Computed values

compound	space group	theory	VB1–VB2 splitting [eV]
LaBiV2O8	I-4m2, tetragonal	r2SCAN	0.24